Simulation summary

Q: What does LAK give for fluorite-type CoSi2 (Fm-3m) (at 3 GPa)?
A: The density of states within about 0.2 eV of the Fermi level is 0.321 states/eV per atom and the mean Fermi velocity is 7.847 10⁵ m/s.

Task: estimate the rev-vdW-DF2 result for Ge2InSbTe5 (R3m, rhombohedral).
Answer: volume 30 Å³ per atom